Simulation summary

* Sr2SiO4 in Pna21: r²SCAN G 49 GPa, modulus of elasticity in tension 125 GPa
* Lu2CrTh3O12 (lutetium chromium thorium oxide) in Cmme: r²SCAN G 58 GPa, modulus of elasticity in tension 158 GPa
* La3YSb4Te4 in Cm: r2SCAN+rVV10 G 35 GPa, modulus of elasticity in tension 87 GPa
* Na6Zn5Mo11N22 (sodium zinc molybdenum nitride) in P3m1: PBEsol G 97 GPa, modulus of elasticity in tension 249 GPa